DFT results

With r2SCAN+rVV10, we obtain for WSe5 (P21) a density of 6.07 g/cm3, a signed distance to the hull of all other phases (positive above) of 96 meV atom⁻¹ and a cohesive energy of the solid of 3.86 eV atom⁻¹.
With DFT-r2SCAN, we obtain for the (130) surface plane of Al5B3C6 (Cm) (remark: may be polar) an E_surf of 1.40 J m⁻².
Calculations on Y8MnFe4Sc2GaO24 (I41) with DFT-r2SCAN yield an E_form of -3.09 eV atom⁻¹.
Calculations on the (0001) surface plane of Fe5Co4Sn (R-3m) with DFT-r2SCAN yield an E_surf of 1.82 J m⁻².
Calculations on Y2ZnRuO6 (P212121) with DFT-r2SCAN yield a calculated band gap of 0.23 eV.
With r2SCAN+rVV10, we obtain for YScHfSe5 (C2/m) a density of 5.71 g/cm3, a signed distance to the hull of all other phases (positive above) of 51 meV atom⁻¹ and a cohesive energy of the solid of 5.43 eV atom⁻¹.
With DFT-r2SCAN, we obtain for Al2AsP (P-4m2) a G-modulus of 48 GPa and a modulus of elasticity in tension of 121 GPa.
Calculations on Mg2VO3 (I4/mmm) with r2SCAN+U yield a spin-spiral stabilization energy relative to the most stable collinear configuration of 0.0 meV per magnetic atom, a share of the cost of twisting the spins removed by exchange frustration of 55 %, a departure from collinearity between the closest mutually rotated neighbouring moments in the spiral of 0.00 ° and a spin rotation per unit length along the spiral propagation direction of 0 ° per nm.
Calculations on Au2IrO3 (C2/m) with DFT-r2SCAN yield a density of 12.44 g/cm3, a signed distance to the hull of all other phases (positive above) of 192 meV atom⁻¹, a cohesive energy of the solid of 4.07 eV atom⁻¹ and a DOS(EF) of 0.33 per eV per atom.
With DFT-r2SCAN, we obtain for Sr5Bi6NiO12Br6 (Amm2) an electronic contribution to the dielectric constant from r2SCAN of 4.42.
With DFT-r2SCAN, we obtain for LaRu (P63/mmc) a net magnetic moment μ of 0.00 Bohr magnetons per atom.
With r2SCAN+U+rVV10, we obtain for FeRhO2(SO4) (P-1) a net magnetic moment μ of 0.00 Bohr magnetons per atom.
With DFT-r2SCAN, we obtain for Pd6In5 (Immm) a net magnetic moment μ of 0.00 Bohr magnetons per atom.
Calculations on the (112) surface of FeGe2 (I4/mcm) with DFT-PBEsol yield an E_surf of 1.42 J m⁻².
Calculations on the (0001) surface of Ca9Nb7O24 (R-3) with DFT-PBEsol yield an E_surf of 1.22 J m⁻².
With DFT-r2SCAN, we obtain for CaSnNbN3 (Pbcn) (NSP calculation) a calculated Eg^dir of 0.66 eV.
Calculations on Cs3CdO2(NO3) (P-1) with DFT-r2SCAN yield a bulk elastic modulus of 17 GPa.
With DFT-r2SCAN, we obtain for CaIn2O2 (P-3m1) an E_form of -1.70 eV atom⁻¹.
Calculations on K4HfTi3Te8 (R-3m) with DFT-r2SCAN (remark: the magnetic order is undecided) yield a maximum local magnetic moment of 1.16 μB, a μ0M of 0.09 T, a magnitude of the spin polarisation P at the Fermi energy of 100 % and an E(lowest non-FM order) − E(FM) of 0.0 meV per magnetic atom.
Calculations on NaCuMn3Se4 (P-43m) with DFT-r2SCAN yield a cell volume per atom of 24.3 Å³/atom.
Calculations on the (10-12) surface plane of ZrSn2O6 (P-31m) with DFT-r2SCAN yield an E_surf of 1.31 J m⁻².
With HSE06+D3, we obtain for Tl6Se2S (R-3) a calculated band gap of 0.00 eV.
Calculations on Mn6IrAl (Amm2) with DFT-r2SCAN yield a G-modulus of 66 GPa and a modulus of elasticity in tension of 165 GPa.
With DFT-r2SCAN, we obtain for NiPd11Tl4H3 (Pmmm) (NSP calculation) a cell volume per atom of 14.1 Å³/atom.